Simulation summary

crystal & space group & system & theory & remark & result \\
\hline
model native oxide of Mo: a-MoO3, 4.1 OH nm⁻² & - & tricarbonyl(trimethylenemethane)ruthenium adsorbed, 1.46 nm² surface unit cell & transition-state theory on r2SCAN+rVV10 & not checked against measurements; one patch of a glass that a learned potential made & Arrhenius activation energy of molecular desorption (250 °C) 0.66 eV; log10 of the prefactor of molecular desorption in s⁻¹ (250 °C) 17.3; log10 of the rate constant of molecular desorption in s⁻¹ (150 °C) 9.4; log10 of the rate constant of molecular desorption in s⁻¹ (250 °C) 10.9; log10 of the rate constant of molecular desorption in s⁻¹ (350 °C) 11.9; log10 of the rate constant of molecular desorption in s⁻¹ (450 °C) 12.6 \\
gaseous GeH2(vinyl) & - & name: dihydrido(vinyl)germanium & binary-encounter-Bethe (BEB) theory on Hartree-Fock orbitals with an ωB97M-V threshold & not checked against measurements & total electron-impact ionization cross section at 8 eV 0.0318 Å²; total electron-impact ionization cross section at 10 eV 0.394 Å²; total electron-impact ionization cross section at 12 eV 0.838 Å²; total electron-impact ionization cross section at 15 eV 2.09 Å²; total electron-impact ionization cross section at 20 eV 4.16 Å²; total electron-impact ionization cross section at 30 eV 7.04 Å² \\
Nb & Im-3m, cubic & Ga replacing Nb at the coherent twin interface with (112) twin plane, after a lateral shift from the ideal structure & r²SCAN & not checked against measurements; the reference site may not be converged & segregation energy (on the site nearest the fault plane, negative if bound) -0.103 eV \\
boron-doped wurtzite Al0.67Sc0.33N (16.7% of cation sites) & - & (0001)-oriented film at +2% biaxial strain, single Al24Sc16B8N48 special quasirandom structure, monodomain & LDA & the same calculation in r2SCAN+rVV10 missed its lab check & piezoelectric constant d33,f of a clamped film (along its normal) 20.22 pm/V \\
N substituting for O in amorphous Al2O3 sandwiched between W(110) electrodes & - & interface 1, 1.4 Å from the electrode's outermost plane, site bonded to 1 Al and 3 W, 8.8×10¹³ /cm² & PBEsol & one site in one model; only its sign was checked against measurements & shift of the electron barrier (positive if the effective work function rises) 0.07 eV \\
cubic Y2O3 & - & substitutional Pd impurity at the Y site, 8a site, CN = 6 (O), d_avg = 2.28 Å & r2SCAN with HSE06 band edges & - & highest stable charge 1 e; lowest stable charge -3 e \\
InGaZnO4 (space group R3m) with 6.25% Sb substitution on the In sublattice (7.7×10²⁰ cm⁻³) & - & crystalline, separate Ga and Zn layers, periodic dopants (q = 0), undoped r2SCAN cell, w/o SOC & r²SCAN & not checked against measurements; the conduction band edge is ill-defined & shift on doping of the lowest level into which the conduction band edge splits -0.569 eV; spectral weight of the lowest level into which the conduction band edge splits 55 %; shift on doping of the second-lowest level into which the conduction band edge splits 0.558 eV; spectral weight of the second-lowest level into which the conduction band edge splits 44 % \\
SiHCl3* → SiHCl2* + Cl* on Ir(111) & - & - & r2SCAN+rVV10//rev-vdW-DF2 & the same calculation in rev-vdW-DF2 missed its lab check; it probably has a faster way to split; the saddle is mainly another motion than the bond's breaking & activation barrier from the adsorbed reactant 0.46 eV; energy of the transition state relative to the gas-phase reactant -0.18 eV \\
OH-terminated anatase TiO2(001) (4.7 terminal OH nm⁻²) & - & C atom (in C6H19N2Si, which has no bond to the surface; bonded to 3 H and Si; C-Si 1.86 Å) of reacted SiMe2(NMe2)2 (turned into C6H19N2Si (with H from the slab, with no bond to the surface)), coverage = 0.78/nm2 & PBEsol ΔSCF on r2SCAN+rVV10 geometries & not checked against measurements; the real surface's full reconstruction is left out; other products may be lower & core-level C 1s binding-energy shift (relative to C bonded to 3 H and Si in gaseous SiMe2(NMe2)2) 1.37 eV \\
α-quartz SiO2(10-10) with 7.6 vicinal silanols per nm² & - & etch step (*O)3SiF + HF(g) + H2O(g) → (*O)2SiF2 + *OH + H2O(g) (HF breaking the Si-O back bond, with H2O as the proton's relay), surface unit cell of 1.31 nm² & rev-vdW-DF2//r2SCAN+rVV10 & r2SCAN+rVV10 missed its lab check on barriers; a higher saddle may lie on the way; a lower path may exist; the reference surface relaxed to a lower form & activation barrier (from the adsorbed state) 1.77 eV; transition-state energy (relative to the separated reactants) 0.41 eV; reverse barrier (from the adsorbed products) 0.68 eV \\
neutral Si–O bond hydrolysis in Si(OH)3–OSiH3 (SiO2 cluster model) in water & - & microsolvated by 2 additional waters, in pure water, associative channel & r2SCAN-D4/SMD//B3LYP-D4 & this method missed its lab check; the change with temperature is unreliable & log10 of the Eyring rate per bond in s⁻¹ (80 °C, in pure water) -0.4; log10 of the Eyring rate per bond in s⁻¹ (160 °C, in pure water) 0.1 \\
polar dissociation of an isolated BH2(SiH3) molecule to BH2⁺ and SiH3⁻ by electron impact & - & - & r2SCAN-D4//ωB97X-D3(BJ) & not checked against measurements & thermochemical threshold energy at 0 K 10.68 eV \\